First-principles data

low-density non-crystalline InGaZnO<sub>4</sub> (mass density 4.75 g/cm³), O atom (neighbours Ga at 1.91 Å (which has 3 O), Zn at 2.09 Å (3 O), In at 2.17 Å (5 O), In at 2.44 Å (6 O); 2.62 Å from the defect) at an O vacancy holding one H (charge 0; as H on metal; the missing O was bonded to 2 Ga and 1 Zn; nearest metals Zn at 1.7 Å, Ga at 1.7 Å, Ga at 2.7 Å, Ga at 3.6 Å and In at 3.8 Å) by DFT-r2SCAN (remark: a learned potential made the glass; it may ionize in a larger cell; this form is never the stable one in HSE06) → s-projected atomic spin population (PAW sphere) 0.009 electrons, p-projected spin density integrated over the atomic PAW sphere 0.056 electrons